DFT results

We ran LAK on r2SCAN geometries on an In atom (bonded to 6 O; 3.56 Å from the defect) at interstitial H (charge +1; as a hydroxyl; nearest metals Zn at 2.5 Å, In at 2.7 Å, In at 2.8 Å, In at 2.8 Å and In at 3.4 Å) in amorphous indium gallium zinc oxide with an atomic ratio of In:Ga:Zn = 10:1:1 (remark: such values missed their lab check, which had only other elements; a learned potential made the glass) and found that its ¹¹⁵In NMR quadrupolar coupling parameter C_Q is 240 MHz.
When an O atom (bonded to 3 Ga at 1.86 to 1.88 Å) (the lower in coupling of 2 such) in amorphous indium gallium zinc oxide with an atomic ratio of In:Ga:Zn = 1:4:1 (defect-free, quenched sample 4) is calculated with LAK on r2SCAN geometries (remark: such values missed their lab check; a learned potential made the glass), the ¹⁷O quadrupole coupling C_Q (eQV_zz/h) is 4.51 MHz.
We ran RPBE on rescaled r2SCAN geometries on Br in an interstitial position in cubic CTa (Fm3̄m, cubic) (most stable site, Br takes a site of C and pushes that atom out, Br next to 6 C and 6 Ta, host C displaced off the lattice sites, Br taken from HBr with release of H2) (remark: not checked against measurements; the small cell strains the interstitial, raising its energy) and found that its energy of solution ΔE_sol (ZPE not included) is 11.13 eV and its solution energy with zero-point vibrational energy (ZPVE) evaluated at the r2SCAN level is 11.15 eV.
We ran optB86b-vdW on a bilayer of SnSSe (S-Sn-Se from the bottom) on SnS₂ in AbC BaC stacking (sites lettered from the bottom, anions in capitals, strained to a common lattice) (remark: not checked against measurements; sensitive to the choice of valence shells) and found that its relative energy ΔE (reference: AbC AcB stacking) is -4.48 meV per unit cell and its d_int (distance between the layers' facing atomic planes) is 2.905 angstrom.
We ran HSE06 on a •N≡Al3 dangling bond with an added F, near the interface of Al₂O₃ on Al₀.₂₅Ga₀.₇₅N(0001) (1.3 Å into the Al0.25Ga0.75N from interface 2, the N face, (000-1), of Al0.25Ga0.75N against Al2O3) (remark: one site in one model; the site was built around H, so may be tight; a lower structure may be missing; the passivant doesn't stay bonded at the defect; the defect moves or rebonds away from this site; not checked against measurements) and found that its passivation reaction energy Er (products minus reactants) using F₂ molecules as the reference, with the Fermi level halfway between the Al₀.₂₅Ga₀.₇₅N band edges is -1.57 eV and its energy of passivation by HF with release of 1/2 H₂ (exothermic if negative), Fermi level at mid-gap of Al₀.₂₅Ga₀.₇₅N is 1.33 eV.
When a surface O atom (bonded to 3 La, and to Al of the adsorbate; 0.8 Å below the adsorbate-free surface's top heavy atom) beside the adsorbed product of the step O-AlEt2* + H2O → O-AlEt(OH)* + C2H6 (earlier: AlEt3 monomer binds at O-H and loses Et as C2H6) on La₂O₃(0001) (hexagonal, hydroxylated, 10.0 OH/nm²) (coverage 0.83 per nm²) is calculated with PBEsol ΔSCF on r2SCAN+rVV10 geometries (remark: its lab check passed, but had no case like this; one of several forms of this termination; the surface is metastable, as it has a lower form; the product may have lower forms; a little less sure, as it converged slowly), the O 1s binding energy (referenced to the vacuum level of the adsorbate-free surface, calibrated to one measured line) is 533.04 eV.
When the elementary step CH₃CH₂I* → CH₃CHI* + H* on the Ru(0001) surface precovered by 1.9 chd nm⁻² (1.59 nm² cell, chd: 1,3-cyclohexadiene) is calculated with harmonic transition-state theory on optB88-vdW//rev-vdW-DF2 (remark: the same calculation in rev-vdW-DF2 missed its lab check on clean surfaces' barriers; any barrier to entering the layer is left out; only an estimate, as no saddle converged; further bonds break past the saddle), the log10 of the unblocked reaction probability per gas-surface encounter at 300 °C (no blocking by the layer) is -3.9.
We ran r2SCAN on HSE06 geometries on Ir in an interstitial position in β-N₄Si₃ (charge -2, spin 1/2, about C3h symmetry, nucleus: Si with 4 N at 1.78 to 1.86 Å and 1 Ir at 2.45 Å, 2.45 Å from the atom with the most spin, mean of 3 alike) (remark: this charge is never the stable one) and found that its Voronoi spin population of the atom is 0.039 electrons.
When interstitial F in Pd (Fm-3m) (most stable site, F next to 4 Pd, F taken from F2 gas) is calculated with PBEsol on rescaled r2SCAN geometries (remark: not checked against measurements; run without spin, though r2SCAN would give the crystal moments), the energy of solution ΔE_sol (ZPE not included) is 1.70 eV and the solution energy with zero-point vibrational energy (ZPVE) evaluated at the r2SCAN level is 1.73 eV.
We ran PBEsol on a single tungsten adatom on Cu(111) whose surface layer is a quarter Ge (remark: the same calculation in r2SCAN+rVV10 missed its lab check on metal adatoms; the adatom is metastable, as it's lower once it enters or rearranges the surface; functionals disagree on its spin; the added element's arrangement is assumed) and found that its adsorption energy referenced to the isolated gas-phase atom (negative if bound) is -3.548 eV.
When an O atom (of a hydroxyl; neighbours Zn at 2.07 Å (which has 5 O), Zn at 2.07 Å (5 O), Zn at 2.11 Å (4 O); H at 0.969 Å; 0.97 Å from the defect) at interstitial H (charge -1; as a hydroxyl; nearest metals Zn at 2.4 Å, Zn at 2.5 Å, Zn at 2.6 Å, Zn at 2.6 Å and Zn at 2.8 Å) in amorphous Ga-Zn-O with Ga:Zn = 1:5 is calculated with LAK on r2SCAN geometries (remark: such values missed their lab check; a learned potential made the glass; it may ionize in a larger cell; metals trap two of the electrons, and in HSE06 such forms are almost never as stable as charge +1; includes a lasting rearrangement of the glass), the ¹⁷O quadrupole coupling C_Q (eQV_zz/h) is -6.41 MHz and the asymmetry parameter η of the electric field gradient tensor is 0.33.
We ran r2SCAN on HSE06 geometries on a Na–C defect pair (Naᵢ–C(Si)) in α-quartz O₂Si (P3₂21, trigonal) (charge 0, spin 1/2, about C1 symmetry, nucleus: O with 1 C at 1.37 Å, 1 Si at 1.65 Å and 1 Na at 2.77 Å, 1.37 Å from the atom with the most spin) (remark: in a test radical the isotropic part was over 25% off the all-electron value) and found that its a_iso(¹⁷O) is -13.5 MHz and its axial component of the ¹⁷O hyperfine tensor, (A∥ − A_iso)/2 is -16.4 MHz.
When a Zr atom (bonded to 6 O at 2.02 to 2.52 Å and 1 F at 2.12 Å; bonded to the added F; 1.4 Å into the orthorhombic Hf0.5Zr0.5O2 from the interface) at an O vacancy with added F (charge +1; 0.4 Å into the orthorhombic Hf0.5Zr0.5O2 from the interface) in a stack of orthorhombic Hf0.5Zr0.5O2(100) on amorphous SiO2 is calculated with HSE06 (remark: one small model of the interface; the alloy is an ordered stand-in), the IAO atomic charge of zirconium in the electronic ground state is 1.69 e.
When an In atom (bonded to 6 O at 2.13 to 2.27 Å) in amorphous In-Zn oxide (In:Zn = 1:1) (defect-free, quenched sample 6) is calculated with r2SCAN with semicore states (remark: such values missed their lab check, which had only other elements; a learned potential made the glass), the ¹¹⁵In NMR quadrupolar coupling parameter C_Q is -91 MHz.
When the band of the O-H stretch of hydrogen-bonded OH bonded to three In (one mode per cell) at the reacting site after the step O-H* + HfCl4 → O-HfCl3* + HCl on hydroxylated bixbyite In₂O₃(111) surface with 3.4 bridging OH/nm² (1.8 nm² cell) is calculated with r2SCAN+rVV10 (remark: not checked against measurements; the product may have lower forms), the out-of-plane IR intensity per cell is 140 km/mol.
When SiH3SiH2 adsorbed on Ni-terminated δ-Ni2Si(100) (axes b < a < c) precovered with 5.7 CO per nm² (1.05 nm² cell) is calculated with rev-vdW-DF2 (remark: this method missed its lab check on clean surfaces; the layer rearranges into a higher form than its reference, and a lower one may exist; a bond is so stretched that an adsorbate may be little more than its pieces), the change in E_ads with respect to the pristine surface (positive = less strongly bound) is 1.29 eV.
We ran HSE06 on r2SCAN geometries on the F-43m BP host with germanium incorporated at 1.56% of the boron lattice positions (6.7×10²⁰ cm⁻³) (periodic array of neutral dopants, at the undoped r2SCAN lattice, no spin-orbit coupling) (remark: this method missed its lab check) and found that its m*_opt (undoped host, rigid bands, same electron concentration) is 0.371 m_0 and its unscreened plasma energy of the undoped host in the rigid-band approximation at the same electron concentration is 1.58 eV.
We ran r2SCAN with semicore states on an In atom (bonded to 5 O at 2.04 to 2.47 Å) in amorphous In-Zn-O with In:Zn = 1:2 (defect-free, quenched sample 4) (remark: such values missed their lab check, which had only other elements; a learned potential made the glass) and found that its ¹¹⁵In NMR quadrupolar coupling parameter C_Q is 184 MHz.
When cubic Ir₃Ta (Pm3̄m, cubic) (L12 structure) is calculated with r2SCAN, the Bader charge of Ir at the site neighbouring 8 Ir and 4 Ta is -0.59 e and the Ta Bader charge in its TaIr_12 coordination unit is 1.78 e.
When an ordered monolayer of the carboxylic acid C12H25NO2 (R-COOH → RCOO* + ½ H2, R = 11-aminoundecyl) on adsorbate-free Ni(111) surface (4.81 molecules per nm², 1 per cell) is calculated with optB88-vdW on rev-vdW-DF2 geometries (remark: this kind of calculation missed its lab check; such changes were mostly too negative; noisy by about 0.05 eV), the work function shift relative to the uncoated surface is -2.36 eV.
When the reaction F* + H* → HF(g) (recombinative desorption) at two top atoms that face each other across a trough (Ge-F and Sn-H) on otherwise H-terminated Ge(110) (1.36 nm² cell) is calculated with r2SCAN+rVV10, the d(F–H) at the TS (bond formed) is 1.12 angstrom, the d(Sn–H) at the TS (bond cleaved) is 2.09 angstrom, the d(Ge–F) at the TS (bond cleaved) is 2.05 angstrom and the lower bound on the magnitude of the imaginary frequency at the transition state is 325 cm-1.
When an excess oxygen atom in a-Ti₆₀Ni₄₀ (in one cell, at the highest saddle of the easiest endless path, with nearby atoms Ti 1.90, Ni 1.97, Ti 1.99, Ti 2.07 Å away, without zero-point energy) is calculated with RPBE on rescaled r2SCAN geometries (remark: not checked against measurements; for H in metallic glasses such barriers are mostly above the measured ones; a learned potential made the glass), the activation energy for permeation per atom relative to triplet O₂ gas is -2.89 eV and the activation energy of the diffusion coefficient is 2.13 eV.
We ran harmonic transition-state theory on r2SCAN+rVV10//rev-vdW-DF2 on the reaction Si2H6* → SiH3SiH2* + H* on Co/Si-terminated CoSi(100) precovered with 1.3 iPr-amd per nm² (1.56 nm² cell, iPr-amd: N,N'-diisopropylacetamidinate) (remark: the same calculation in rev-vdW-DF2 missed its lab check on clean surfaces' barriers; it may split as it lands; the slab's lower magnetic state isn't used) and found that its log₁₀ of the forward rate constant kf (s⁻¹) at 200 °C is 9.0, its log₁₀ of the forward rate constant kf (s⁻¹) at 300 °C is 9.7 and its log₁₀ of the forward rate constant kf (s⁻¹) at 400 °C is 10.2.
We ran HSE06 on a Fe–Be defect pair (Fe(Ga)–Be(Ga)) in β-Ga₂O₃ (C2/m, monoclinic) (in its lowest form at each charge) (remark: the supercell may bias an open shell's anisotropy; not checked against measurements) and found that its linear strain dependence of the formation energy under in-plane biaxial tension on (001), defect charge -1, Fermi level pinned at the valence band edge is 84 meV/% and its dE_f/dε (uniaxial stress ∥ [100], tensile ε > 0, q = -1, EF = E_VBM) is 3 meV/%.
We ran r2SCAN+rVV10 on Pd_4/O-TiN(111) (full O layer on the next N sites) (lowest heaped or upright form) (remark: an idealized termination) and found that its shortest Pd-Pd bond length in the cluster is 2.53 angstrom, its minimum distance to surface O atoms is 2.17 angstrom, its net Bader charge of the cluster is 0.75 e, its cluster net spin magnetic moment from Hirshfeld analysis is 2.6 Bohr magnetons and its adhesion energy relative to the free cluster frozen in its supported geometry (positive = bound) is 2.71 eV.
When GaN (wurtzite), Zn content 25% and Ge content 25% of cation sites (stress-free, one quasi-random Ga24Zn12Ge12N48 cell) is calculated with r2SCAN (remark: not checked against measurements), the ε11^S (static, ⊥ c) is 10.52 and the ε33^S (static) is 11.40.
We ran transition-state theory on r2SCAN+rVV10 on the etch step CH3F(g) → CH3 (on 3 Ta) + F (on 3 Ta) (CH3F breaking its C-F bond) on bare θ-TaN(0001), ending in Ta (0.89 nm² cell) (remark: not checked against measurements; a structure isn't fully relaxed; its electronic state is in doubt; the surface is metastable, as it has a lower form) and found that its lg(r/s⁻¹) per free surface site at 25 °C, starting from the gas at a pressure of 1 Torr is 4.6, its lg(r/s⁻¹) per free surface site at 250 °C, starting from the gas at a pressure of 1 Torr is 4.1 and its lg(r/s⁻¹) per free surface site at 600 °C, starting from the gas at a pressure of 1 Torr is 4.1.
When an H atom (of a hydroxyl; nearest O at 0.982 and 1.84 Å; its O has Zn at 1.93 Å (which has 4 O), Zn at 1.97 Å (4 O)) at interstitial H (charge +1; as a hydroxyl; nearest metals Zn at 2.4 Å, Zn at 2.6 Å, Zn at 2.6 Å, Zn at 2.8 Å and Zn at 2.9 Å) in amorphous In-Zn-O with In:Zn = 1:5 is calculated with LAK on r2SCAN geometries (remark: such values missed their lab check, which had only other elements; a learned potential made the glass; includes a lasting rearrangement of the glass), the nuclear quadrupole coupling constant C_Q of ²H is 0.239 MHz and the asymmetry parameter η of the electric field gradient tensor is 0.05.
When Re migration by the vacancy mechanism in IrSi (Pnma) (on Ir's site, paired with a vacancy of Ir, axes b < a < c, rich limits set by the pure elements or spontaneous vacancies, ignoring other compounds) is calculated with RPBE on r2SCAN geometries (remark: the same calculation in r2SCAN missed its lab check; diffusion in real samples may be far faster), the Q with thermal equilibrium vacancies (Ir-rich limit) is 4.27 eV and the Q with thermal equilibrium vacancies (Si-rich limit) is 2.94 eV.
We ran HSE06 on a N–F defect pair (N(O)–F(O)) in theta-Al₂O₃ (charge +1, spin 1/2, on the O site with 3 Al at a mean 1.83 Å and the O site with 3 Al at a mean 1.79 Å, about C1 symmetry, nucleus: O with 3 Al at 1.73 to 1.90 Å, 2.84 Å from the atom with the most spin) and found that its smallest-magnitude principal value of the ¹⁷O hyperfine tensor is -1.49 MHz, its principal component of A(¹⁷O) with the second-largest magnitude is -1.53 MHz, its ¹⁷O HFC principal value Aii (greatest in magnitude) is -14.8 MHz and its core contribution to the ¹⁷O Fermi contact term is 3.38 MHz.
When an extra S atom in amorphous TiN (in one cell, at the most stable site, with nearby atoms Ti 2.43, Ti 2.46, Ti 2.47, Ti 2.48, Ti 2.52, Ti 2.59 Å away) is calculated with r2SCAN (remark: a most stable site has a host atom moved to another place, and a lower one may have been missed; a learned potential made the glass), the Bader charge on S is -1.39 e, the approximate partial volume of S is 13.5 Å³ and the displacement of the most displaced host atom (N) is 1.60 angstrom.
We ran PW6B95-D3(BJ)//ωB97X-D3(BJ) on the gas-phase abstraction Ir(EtCp)(CO)2 + Cl → Ir(cyclo[C(CH2CH2)CHCHCHCH])(CO)2 + HCl (remark: the same calculation in ωB97M-V missed its lab check on transition metals' reaction enthalpies) and found that its ΔH_rxn at 298 K is -7.6 kJ mol⁻¹.